SrNb in P$\bar{3}$m1, trigonal; r²SCAN; volume per atom: 39 Å^3/atom
Bi$_{2}$MnSnS$_{6}$ in Pmn2$_{1}$, orthorhombic; r2SCAN+rVV10; volume per atom: 23 Å^3/atom
Mn$_{2}$RuAl$_{2}$Ge in P4/mmm, tetragonal; r²SCAN; volume per atom: 14 Å^3/atom
YPtCrO5 in P21/c; r2SCAN+U; volume per atom: 11 Å^3/atom
ScInSe$_{3}$ in I4$_{1}$/amd, tetragonal; r2SCAN+rVV10; volume per atom: 26 Å^3/atom
Cu2CdGeTe3Se in Cm; HSE06+D3; enthalpy of formation: -0.3 eV atom⁻¹
NiAs-type magnesium telluride (20$\bar{2}$3) surface in P6$_{3}$/mmc, hexagonal; r2SCAN+rVV10 (remark: perhaps lowered by a distortion); specific surface energy: 0.1 J m-2
LaTiVO$_{6}$ in Cm, monoclinic; r²SCAN; volume per atom: 13 Å^3/atom